Computed values

copper zirconate (Pnma) by HSE → mean altermagnetic splitting in HSE06 0.025 eV
antifluorite lithium sulfide by diffusion Monte Carlo on cohesion (with LDA's fixed nodes) → cohesive energy by diffusion Monte Carlo 3.59 eV per atom [experiment: cohesive energy = 250.8 kcal/mol, or 3.625 eV per atom (antifluorite)]
Re2MoNaO6 (P-1) by r²SCAN → formation energy -1.79 eV per atom
Fe10Mo2Sm(0 0 1) (Immm) by r²SCAN → surface energy 2.39 J/m²